Calculated properties

According to r2SCAN+rVV10, the (11-20) surface of Cd5TeSe4 (R3m) has a surface energy of 0.43 J/m2.